Computed values

Ba₃La₄O₉ (#146), Y_La center (site 4 of 4), 1 in 8 / HSE / computed largest Eg near the Fermi energy: 4.431 eV / computed occupied-unoccupied gap: 4.431 eV
MgMn₂Pd₅ (#139) / r²SCAN / near-Fermi-level density of states (DOS, window half-width ≈ 0.4 eV): 0.312 states/eV per atom / largest single-site spin moment (m_max): 4.200 Bohr magnetons
GdNbO₄(001) surface (#88), 11.0 Å film / HSE / net magnetization: 1.17 μB/atom
CsK₂Li₃Se₃O₁₂ (#44) / r²SCAN (remark: doubtful: the cell's symmetry or starting geometry may have kept it from a lower structure) / me*: 0.63 m₀
Au₅AgSb (#123), Si_Sb center, 1 in 4 / r²SCAN+SOC (remark: doubtful) / near-Fermi-level density of states (DOS, window half-width ≈ 0.4 eV): 0.334 states/eV per atom
LaYPd₅Ga₂ (#123), Cd_Ga center, 1 in 8 / GGA-PBEsol / energy of substitution: 1.38 eV
Zr2TiRe8Al (P3m1) / OFR2 (remark: doubtful: it includes the strain energy of another functional's geometry) / excess enthalpy over a mechanical mixture of P3m1 Ti₃Re₈Al and P3m1 Zr₃Re₈Al: -0.687 meV/atom
Sc₃Rh₄Zn (#166) / AM05 / near-Fermi-level density of states (DOS, window half-width ≈ 0.2 eV): 0.297 states/eV per atom
ordered Sn₀.₀₆₂₅Ge₀.₆₈₇₅Si₀.₂₅ (#1) / WC / near-Fermi-level density of states (DOS, window half-width ≈ 0.4 eV): 0.065 states/eV per atom
Cu2CrS4 (P-42m) / HISS / computed Eg: 1.38 eV
BaCaZn (#123) / r²SCAN / near-Fermi-level density of states (DOS, window half-width ≈ 0.2 eV): 0.831 states/eV per atom
MnFeB₈ (#10) / PBEsol+DMFT / maximum PM-phase persistent d-shell moment: 0.423 Bohr magnetons / largest instantaneous d-shell magnetic moment: 1.782 Bohr magnetons / QP mass enhancement: 1.613